First-principles data

GGA-PBE gives orthorhombic magnesium antimonate (Cmmm) a ΔE vs. P42/mnm order of 65.08 meV/atom.